Task: estimate the transition-state theory on rev-vdW-DF2//r2SCAN+rVV10 (no better than guessing on published processes) result for the initial uptake of tricarbonyl(trimethylenemethane)ruthenium after the inhibitor 1-hexyne (100 Pa; a layer with a one-molecule gap in each cell wherever it stays) on pristine Ru(0001) compared to a-SiO2 with a surface OH density of 4.1 per nm² (precursor at 10 Pa) (remark: this method missed its lab check on sticking probabilities; first steps on ideal surfaces, not a film's selectivity; one patch of a glass that a learned potential made; the reference surface relaxed to a lower form; the slab has a lower form; this approach missed its lab check on selectivity; uptake on Ru(0001) is rough).
Answer: log10 of the ratio of the uptake rate on Ru(0001) to that on SiO2 at 150 °C -25.8